Relaxed structures from a DFT study of Si on Al's site in LaAlO3 (R-3c)

They can include metastable forms, forms that only their symmetry keeps from distorting, and reference structures, such as a clean host or a free molecule. Many lattices were held, and may come from another functional. Learned potentials proposed many of the starting structures, and made any amorphous part.

A supercell with the defect (15 Al, 16 La, 48 O and 1 Si atoms, charge +1), relaxed in r2SCAN:
80
Lattice="0 -6.1994 8.7408 -5.3688 3.0997 8.7408 -5.3688 -3.0997 -8.7408" pbc="T T T"
La -5.37 -3.098 -5.44
Al -2.684 -1.55 -4.37
O -5.229 -4.659 -3.267
O -6.799 -2.461 -3.272
O -4.111 -2.203 -3.297
Al -5.369 -3.099 -2.185
La -5.367 -6.178 -1.1
O -6.63 -3.988 -1.072
O -3.943 -3.745 -1.098
La -8.037 -1.561 -1.1
La -2.705 -1.556 -1.101
O -5.5 -1.539 -1.104
Al -2.684 -4.649 0
Al -5.369 0 0
Si 0 0 0
O -9.537 -0.862 1.049
O -1.357 -0.63 1.025
O -5.244 -7.83 1.054
O -6.79 -5.563 1.101
O -4.117 -5.327 1.067
O -7.932 -3.093 1.098
La -5.367 -3.101 1.097
O -2.546 -3.1 1.106
O -4.089 -0.903 1.092
O -6.802 -0.661 1.075
Al -5.372 -6.193 2.189
Al -2.687 -1.555 2.19
Al -8.046 -1.55 2.19
O -2.808 0.012 3.247
O -6.62 -7.092 3.293
O -3.946 -6.855 3.251
La -8.052 -4.642 3.278
O -5.501 -4.641 3.266
La -2.692 -4.648 3.279
O -9.322 -2.432 3.277
O -3.945 -2.438 3.297
O -6.629 -2.195 3.271
O -1.262 -2.186 3.268
O -8.193 0.002 3.263
La -5.367 -0.004 3.279
Al -5.369 -3.1 4.371
Al 0 -3.1 4.371
Al -2.684 1.55 4.371
O -6.793 -3.761 5.444
O -4.118 0.893 5.448
O -7.93 -6.211 5.494
La -5.371 -6.195 5.462
O -2.545 -6.201 5.478
O -9.475 -4.013 5.473
O -4.109 -4.004 5.47
O -1.416 -3.767 5.464
La -8.046 -1.551 5.462
O -5.237 -1.558 5.476
La -2.686 -1.557 5.463
O -6.791 0.655 5.49
Al -8.05 -4.644 6.551
Al -2.692 -4.649 6.551
Al -5.365 -0.006 6.552
O -6.648 -5.296 7.649
O -8.192 -3.099 7.635
La -5.37 -3.098 7.644
O -2.805 -3.106 7.643
O -3.948 -0.636 7.64
O -9.381 -5.569 7.716
O -3.936 -5.538 7.666
O -1.2 -5.337 7.692
O -6.621 -0.873 7.674
O -5.494 1.631 7.687
Al -2.684 -1.55 8.741
O -5.237 -4.66 9.845
La -8.032 -4.643 9.842
La -2.7 -4.638 9.842
O -6.794 -2.454 9.839
O -4.108 -2.212 9.813
La -5.37 -0.021 9.841
Al -5.369 -3.1 10.926
O -6.626 -3.996 12.038
O -3.939 -3.738 12.013
O -5.509 -1.54 12.008
La -5.368 -3.101 14.181

A supercell with the defect (15 Al, 16 La, 48 O and 1 Si atoms, charge +1), relaxed in HSE06:
80
Lattice="0 -6.1994 8.7408 -5.3688 3.0997 8.7408 -5.3688 -3.0997 -8.7408" pbc="T T T"
La -5.369 -3.098 -5.443
Al -2.684 -1.55 -4.371
O -5.205 -4.663 -3.263
O -6.827 -2.494 -3.262
O -4.14 -2.176 -3.314
Al -5.369 -3.1 -2.186
La -5.365 -6.18 -1.101
O -6.6 -4.013 -1.054
O -3.914 -3.714 -1.111
La -8.038 -1.559 -1.1
La -2.702 -1.553 -1.101
O -5.524 -1.535 -1.11
Al -2.684 -4.65 -0.001
Al -5.369 0 -0.001
Si 0 0 -0.001
O -4.147 -5.303 1.048
O -1.381 -0.606 1.006
O -5.224 -7.838 1.058
O -6.819 -5.595 1.113
O -7.911 -3.096 1.102
La -5.368 -3.103 1.095
O -2.523 -3.104 1.111
O -9.568 -0.89 1.058
O -4.116 -0.936 1.101
O -6.831 -0.636 1.058
Al -5.373 -6.192 2.189
Al -2.687 -1.558 2.191
Al -8.043 -1.549 2.19
O -3.918 -6.824 3.236
O -2.83 0.016 3.238
O -6.59 -7.116 3.31
La -8.051 -4.641 3.276
O -5.524 -4.637 3.259
La -2.69 -4.648 3.278
O -9.294 -2.456 3.29
O -3.915 -2.464 3.314
O -6.599 -2.162 3.258
O -1.235 -2.155 3.257
O -8.216 0.004 3.258
La -5.364 -0.002 3.277
Al -5.369 -3.1 4.37
Al 0 -3.1 4.37
Al -2.684 1.55 4.37
O -6.823 -3.736 5.425
O -1.444 -3.744 5.449
O -4.147 0.917 5.429
O -7.908 -6.216 5.501
La -5.374 -6.198 5.462
O -2.522 -6.204 5.481
O -9.502 -4.045 5.482
O -4.139 -4.037 5.481
La -8.048 -1.551 5.462
O -5.214 -1.563 5.48
La -2.686 -1.559 5.463
O -6.82 0.624 5.503
Al -2.694 -4.65 6.55
Al -8.05 -4.642 6.549
Al -5.364 -0.008 6.55
O -6.622 -5.263 7.638
O -8.214 -3.095 7.628
La -5.37 -3.097 7.644
O -2.827 -3.104 7.637
O -3.919 -0.605 7.626
O -9.357 -5.593 7.734
O -3.907 -5.564 7.681
O -1.17 -5.31 7.682
O -6.59 -0.897 7.691
O -5.513 1.638 7.682
Al -2.684 -1.55 8.74
O -5.213 -4.664 9.85
La -8.036 -4.647 9.841
La -2.699 -4.64 9.84
O -4.138 -2.186 9.794
La -5.372 -0.02 9.84
O -6.824 -2.486 9.85
Al -5.369 -3.1 10.925
O -3.91 -3.705 12.001
O -5.532 -1.537 12.002
O -6.598 -4.023 12.053
La -5.368 -3.102 14.182

A supercell with the defect (15 Al, 16 La, 48 O and 1 Si atoms, charge +1), relaxed in PBEsol:
80
Lattice="0 -6.1994 8.7408 -5.3688 3.0997 8.7408 -5.3688 -3.0997 -8.7408" pbc="T T T"
La -5.368 -3.097 -5.44
Al -2.684 -1.55 -4.371
O -5.204 -4.668 -3.255
O -6.842 -2.509 -3.254
O -4.156 -2.173 -3.331
Al -5.368 -3.099 -2.186
La -5.364 -6.177 -1.103
O -3.899 -3.701 -1.12
La -8.035 -1.56 -1.101
La -2.702 -1.552 -1.103
O -5.524 -1.53 -1.12
O -6.584 -4.014 -1.037
Al -2.684 -4.65 -0.001
Al -5.369 0 -0.001
Si 0 0 -0.001
O -4.163 -5.301 1.03
O -6.843 -0.636 1.042
O -1.398 -0.608 0.993
O -5.227 -7.838 1.068
O -6.835 -5.605 1.123
O -7.913 -3.102 1.109
La -5.37 -3.104 1.096
O -2.524 -3.111 1.119
O -9.577 -0.902 1.069
O -4.128 -0.948 1.107
Al -5.373 -6.195 2.186
Al -2.684 -1.555 2.189
Al -8.046 -1.549 2.187
O -3.902 -6.814 3.225
O -6.586 -2.153 3.249
O -2.83 0.024 3.228
O -6.575 -7.117 3.328
La -8.048 -4.638 3.276
O -5.52 -4.632 3.251
La -2.69 -4.646 3.278
O -9.281 -2.458 3.305
O -3.901 -2.463 3.331
O -1.222 -2.143 3.251
O -8.215 0.009 3.253
La -5.362 -0.003 3.277
Al -5.369 -3.1 4.37
Al 0 -3.1 4.37
Al -2.684 1.55 4.37
O -6.837 -3.737 5.408
O -1.456 -3.741 5.434
O -4.162 0.917 5.411
O -7.908 -6.224 5.511
La -5.376 -6.197 5.462
O -2.523 -6.209 5.486
O -9.516 -4.057 5.488
O -4.152 -4.047 5.49
La -8.048 -1.553 5.461
O -5.218 -1.568 5.488
La -2.69 -1.561 5.463
O -6.836 0.614 5.514
Al -2.692 -4.651 6.552
Al -8.053 -4.644 6.551
Al -5.365 -0.005 6.553
O -6.609 -5.252 7.632
O -8.214 -3.088 7.62
La -5.368 -3.096 7.643
O -2.825 -3.098 7.63
O -3.903 -0.595 7.616
O -9.339 -5.592 7.746
O -3.895 -5.564 7.697
O -1.161 -5.298 7.67
O -6.575 -0.899 7.71
O -5.511 1.638 7.671
Al -2.684 -1.55 8.74
La -8.035 -4.648 9.842
La -2.702 -4.64 9.84
O -4.154 -2.186 9.777
La -5.374 -0.023 9.842
O -5.213 -4.67 9.859
O -6.838 -2.499 9.859
Al -5.369 -3.101 10.926
O -3.896 -3.691 11.993
O -5.534 -1.532 11.994
O -6.582 -4.027 12.07
La -5.37 -3.103 14.179

A supercell with the defect (15 Al, 16 La, 48 O and 1 Si atoms, charge +1), relaxed in RPBE:
80
Lattice="0 -6.1994 8.7408 -5.3688 3.0997 8.7408 -5.3688 -3.0997 -8.7408" pbc="T T T"
La -5.369 -3.098 -5.44
Al -2.684 -1.55 -4.371
O -5.209 -4.665 -3.259
O -6.836 -2.5 -3.255
O -4.149 -2.177 -3.324
Al -5.369 -3.099 -2.186
La -5.365 -6.178 -1.102
O -3.906 -3.71 -1.118
La -8.036 -1.56 -1.101
La -2.703 -1.553 -1.102
O -5.52 -1.533 -1.114
O -6.592 -4.012 -1.044
Al -2.684 -4.65 -0.001
Al -5.369 0 -0.001
Si 0 0 -0.001
O -4.155 -5.304 1.037
O -6.837 -0.638 1.048
O -1.393 -0.611 1
O -5.231 -7.834 1.065
O -6.828 -5.597 1.121
O -7.917 -3.099 1.105
La -5.369 -3.103 1.096
O -2.529 -3.108 1.115
O -9.569 -0.895 1.068
O -4.123 -0.939 1.106
Al -5.373 -6.195 2.187
Al -2.685 -1.555 2.188
Al -8.047 -1.548 2.187
O -3.909 -6.822 3.228
O -2.825 0.02 3.234
O -6.582 -7.115 3.322
La -8.049 -4.64 3.277
O -5.516 -4.635 3.256
La -2.691 -4.647 3.278
O -9.288 -2.455 3.3
O -3.908 -2.46 3.324
O -6.593 -2.162 3.251
O -1.228 -2.151 3.252
O -8.21 0.006 3.257
La -5.364 -0.004 3.278
Al -5.369 -3.1 4.37
Al 0 -3.1 4.37
Al -2.684 1.55 4.37
O -6.829 -3.739 5.415
O -1.45 -3.745 5.44
O -4.156 0.915 5.418
O -7.912 -6.22 5.505
La -5.374 -6.196 5.462
O -2.528 -6.206 5.483
O -9.509 -4.048 5.487
O -4.144 -4.038 5.488
La -8.047 -1.553 5.461
O -5.222 -1.565 5.483
La -2.689 -1.56 5.463
O -6.829 0.622 5.511
Al -2.691 -4.651 6.552
Al -8.053 -4.644 6.551
Al -5.365 -0.004 6.552
O -6.615 -5.26 7.633
O -8.209 -3.092 7.625
La -5.369 -3.097 7.643
O -2.821 -3.101 7.635
O -3.91 -0.603 7.618
O -9.345 -5.588 7.739
O -3.901 -5.562 7.691
O -1.168 -5.305 7.671
O -6.583 -0.896 7.703
O -5.507 1.634 7.675
Al -2.684 -1.55 8.74
La -8.035 -4.646 9.842
La -2.702 -4.639 9.84
O -4.146 -2.188 9.783
La -5.373 -0.022 9.841
O -5.218 -4.667 9.854
O -6.831 -2.49 9.857
Al -5.369 -3.1 10.925
O -3.902 -3.7 11.995
O -5.529 -1.535 11.998
O -6.589 -4.023 12.064
La -5.369 -3.102 14.179
